Calculated properties

Task: estimate the HISS result for In on Hf's site near the interface of amorphous HfO2 on amorphous In3GaZn2O8 (1.2 Å into the amorphous HfO2 from interface 2, at a site bonded to 6 O) (remark: one site in one model; involves a charge at which the stack's own anions bond to each other; the same calculation in HSE06 missed its lab check).
Answer: Fermi level above the amorphous In3GaZn2O8 VBM at which charge states +1 and -1 have equal formation energy 1.77 eV

Task: estimate the TASK result for O interstitial near the amorphous Al2O3/amorphous In3GaZn2O8 interface (1.5 Å into the amorphous Al2O3 from interface 2, bonded to 2 O at charge +2, bonded to 2 Al + 1 Ga at charge -2) (remark: one site in one model; the glass itself may hold the carrier; its depth differs with its charge; the same calculation in HSE06 missed its lab check).
Answer: Fermi level above the amorphous In3GaZn2O8 VBM at which charge states +1 and 0 have equal formation energy 0.00 eV